DFT results

When Ge3C (space group R3m) is calculated with PBEsol, the theoretical E$_{gap}$ is 0.00 eV. When B20 RuGe (space group P213) (-3% uniaxial strain along [110]) is calculated with PBEsol, the mass density is 10.35 g cm⁻³, the mean nearest-neighbor separation is 2.437 angstrom, the minimum distance from Ge to its nearest neighbors is 2.428 angstrom, the distance from Ge to its farthest first-shell neighbor is 3.043 angstrom and the average transverse strain is 0.984 %. When KAg$_2$BN$_2$ (space group I4/mmm) is calculated with rSCAN (remark: doubtful), the density of states within about 0.2 eV of the Fermi energy is 0.034 states/eV per atom. We ran PBE on CaMgSeTe (space group R3m) and found that its directionally averaged hole effective mass (harmonic mean) is 0.380 m_e, its Hill-averaged shear modulus G$_H$ is 26.86 GPa, its Young's modulus E in the Hill approximation is 67.57 GPa, its C$_{11}$ is 79.83 GPa and its C$_{12}$ is 29.77 GPa. When Cd$_8$S$_5$Se$_3$ (space group P3m1) is calculated with HSE06@PBE, the theoretical E$_{gap}$ is 1.52 eV. We ran PBEsol on Si2C3 (space group I-4m2) (+1.2% uniaxial strain along [001]) and found that its lowest ω$_{opt}$(Γ) (< 0 if imaginary) is 221.4 cm^-1. We ran r2SCAN+rVV10 on As$_4$S$_3$Te$_3$ (space group R3m) and found that its formation energy per atom is -0.07 eV atom⁻¹. We ran PBEsol on NbTi$_3$O$_8$ (space group Cm) and found that its volume is 12.2 Å³/atom. We ran HSE06@PBE on a two-dimensional structure of SnSb$_2$Te$_4$ and found that its theoretical minimum vertical band gap is 1.039 eV. When L12 Fe$_3$Ga (space group Pm-3m) (moments aligned ferromagnetically) is calculated with vdW-DF2, the magnetic moment per atom is 1.73 μB/atom. When Co$_3$Ni$_2$Si$_{10}$ (space group R-3m) ([1-100] axis strained uniaxially by -1%) is calculated with PBEsol, the density of states within about 0.4 eV of the Fermi energy is 0.232 states/eV per atom, the strain energy per atom is 0.787 meV/atom and the σ$_{uniaxial}$ (tensile > 0) is -2.125 GPa. When In$_2$GaAlO$_6$ (space group R3) is calculated with PBE0@PBE, the theoretical E$_{gap}$ is 4.41 eV. We ran PBEsol on FeGe$_2$ (space group Fmmm) (20 GPa) and found that its magnetic moment per atom is 0.00 μB/atom. When BaTiO3 (space group Amm2) (-2.4% uniaxial strain along [100], other dimensions held) is calculated with PBE, the strain energy per atom is 7.022 meV/atom and the σ$_{uniaxial}$ (tensile > 0) is -6.815 GPa. We ran PBE on TiMo2CrB4 (space group Amm2) (+1% biaxial strain in the (100) plane) and found that its volume is 10.0 Å³/atom. When a two-dimensional structure of CdZnF$_4$ is calculated with PW91 (remark: doubtful), the directionally averaged hole effective mass (harmonic mean) is 2.135 m_e.